Calculated properties

MACE-MPA-0 (machine-learned potential) run on rhombohedral Sc2BiAlO6 (R-3, #148) finished: elastic constant C44 = 49.30 GPa, highest zone-centre vibration of the computed cell = 616.6 cm⁻¹, Poisson's ratio (Hill average) = 0.301, longitudinal speed of sound in a polycrystal = 6.452 km/s, transverse speed of sound in a polycrystal = 3.444 km/s, elastic Debye temperature = 491.6 K
PBE run on trigonal AgCoNiAl3 (P3m1, #156) finished: density of states within about 0.2 eV of the Fermi level = 0.457 states/eV per atom